Calculated properties

Within LDA, the Sn_Zr defect (8-fold site) in tetragonal Zr3GeO8 in I-42m (1/12 substitution) (remark: doubtful: it includes the strain energy of another functional's geometry) is found to have a substitution energy E_sub of 6.9 eV. Within PET-OMAD-S (machine-learned potential), P substituting for Sb (site 4 of 4) in In5GaAs2Sb4 in Pm (1 in 8) is found to have a substitution energy E_sub of 0.0 eV. The Ga_Ir defect in rhombohedral IrCa4O6 in R-3c (1/4 substitution) was studied in HSE06 (remark: doubtful: it includes the strain energy of another functional's geometry), where its substitution energy E_sub equals -2.0 eV. The Ag_Pd defect (5-fold site) in orthorhombic Sn4ZnPd3La2 in C222 (1/9 substitution) was studied in PBEsol, where its substitution energy E_sub equals 1.1 eV. Within r2SCAN+SOC, the Al_Ge defect (site 5 of 6) in triclinic ordered Sn0.3125Ge0.375Si0.3125 in P1 (1/12 substitution) (remark: doubtful: it includes the strain energy of another functional's geometry) is found to have a substitution energy E_sub of 0.0 eV. The Zn_Au defect in triclinic Cu3Au2Pt2 in P-1 (1/8 substitution) was studied in LDA (remark: doubtful: it includes the strain energy of another functional's geometry), where its substitution energy E_sub equals -1.0 eV. The Li_Ag defect in tetragonal Ga2AgSe4 in P-42m (1/4 substitution) was studied in LDA (remark: doubtful: it includes the strain energy of another functional's geometry), where its substitution energy E_sub equals -1.7 eV. Within r2SCAN, Co substituting for Mn in tau-MnAl in P4/mmm (1 in 16) (remark: doubtful: the cells may be in different spin or electronic states, so their differences needn't come from the stated change) is found to have a substitution energy E_sub of 0.1 eV. Within HSE06, the As_P defect in triclinic Sc6P2Te3S in P-1 (1/6 substitution) is found to have a substitution energy E_sub of 0.3 eV. The Tl_Cd defect in tetragonal Cd4BeTe5 in I-4 (1/12 substitution) was studied in mBEEF (remark: doubtful: it includes the strain energy of another functional's geometry), where its substitution energy E_sub equals 1.2 eV. S substituting for Se in Y3Se2 in P-3m1 (1 in 14) was studied in SevenNet-0 (machine-learned potential), where its substitution energy E_sub equals -0.4 eV. Within r2SCAN+D3(BJ), the Na_Ca defect in rhombohedral calcium metastannate in R-3 (1/8 substitution) is found to have a substitution energy E_sub of 5.4 eV. Within MACE-MPA-0 (machine-learned potential), the Au_Cd defect (site 1 of 2) in tetragonal ordered Mg0.625Cd0.375S in P-4 (1/6 substitution) is found to have a substitution energy E_sub of 1.9 eV. Within r2SCAN, the Sc_Ag defect in tetragonal silver indium disulfide (1/8 substitution) is found to have a substitution energy E_sub of -1.4 eV. N substituting for O (site 2 of 5) in SiO2 in Cmc21 (1 in 16) was studied in TM (remark: doubtful: it includes the strain energy of another functional's geometry), where its substitution energy E_sub equals 5.1 eV. Within MACE-MPA-0 (machine-learned potential), the Na_Zn defect in zinc telluride (1/16 substitution) is found to have a substitution energy E_sub of -0.1 eV. The Bi_Au defect in tetragonal Au2Ti in I4/mmm (1/18 substitution) was studied in r2SCAN, where its substitution energy E_sub equals 2.4 eV. Within r2SCAN, the As_Cu defect in wurtzite-stannite CdCu2SiSe4 (1/8 substitution) is found to have a substitution energy E_sub of 2.4 eV. Within vdW-DF-cx, the Si_Pt defect in Cr3Si-type PtNb3 (1/8 substitution) (remark: doubtful: it includes the strain energy of another functional's geometry) is found to have a substitution energy E_sub of -0.4 eV. The Se_Te defect (site 1 of 3) in a sheet of Ta2Te3 (1/18 substitution) was studied in MACE-MPA-0 (machine-learned potential), where its substitution energy E_sub equals -0.6 eV. Within PBEsol, the Fe_Pt defect in orthorhombic PtHfSc in Pnma (1/8 substitution) is found to have a substitution energy E_sub of 2.2 eV. The C_B defect in monoclinic Ni6IrCa3B2 in C2/m (1/6 substitution) was studied in r2SCAN, where its substitution energy E_sub equals 0.8 eV. Within optB88-vdW, the Ag_Mg defect in monoclinic Sn2Mg2P3As in C2 (1/12 substitution) (remark: doubtful: it includes the strain energy of another functional's geometry) is found to have a substitution energy E_sub of 2.3 eV. Within r2SCAN, the Zn_Al defect (site 1 of 2) in orthorhombic Al4Cu2NiRu in Amm2 (1/16 substitution) is found to have a substitution energy E_sub of 0.7 eV. Cd substituting for Ga in Ta10Ga6N in P-31m (1 in 12) was studied in r2SCAN+SOC (remark: doubtful: it includes the strain energy of another functional's geometry), where its substitution energy E_sub equals 2.4 eV. Within optPBE-vdW, the Bi_Fe defect in orthorhombic SnNiFeO4 in Imma (1/4 substitution) (remark: doubtful: it includes the strain energy of another functional's geometry) is found to have a substitution energy E_sub of 1.2 eV. The Cl_Te defect (site 3 of 4) in monoclinic Hg3Cd3S2Te4 in Pm (1/8 substitution) was studied in r2SCAN, where its substitution energy E_sub equals -0.5 eV. Within SevenNet-l3i5 (machine-learned potential), the Sn_In defect in trigonal Al5InSb6 in P3m1 (1/4 substitution) is found to have a substitution energy E_sub of 0.5 eV. The Si_Al defect in rhombohedral AlCo3Sc2 in R-3m (1/4 substitution) was studied in MACE-MPA-0 (machine-learned potential), where its substitution energy E_sub equals -1.0 eV. The As_Pt defect in damiaoite (In2Pt) (1/8 substitution) was studied in MS-PBEl (remark: doubtful: it includes the strain energy of another functional's geometry), where its substitution energy E_sub equals 1.0 eV. Within HSE06, As substituting for Se (next to 2 Hg and 2 Zn) in CdHg2Zn2Se5 in F222 (1 in 15) (remark: doubtful: it includes the strain energy of another functional's geometry) is found to have a substitution energy E_sub of 2.0 eV. Within PBEsol, the Zr_Nb defect in tetragonal Nb4O5 in P42/nmc (1/16 substitution) is found to have a substitution energy E_sub of -1.1 eV.